Computed values

- bare Si(100), with buckled dimers (p(2×2)), one impact of a neutral 25 eV H atom, incident along the normal, on a line that passes 1.79 Å from Si at the top and 0.84 Å from Si 1.4 Å below the top, slab at 0 K, depths below the host's highest atom, negative above it: r2SCAN molecular dynamics (remark: the pseudopotentials make the closest collision's repulsion too low; one trajectory, not a mean) kinetic energy of the slab (at 60.9 fs) 5.36 eV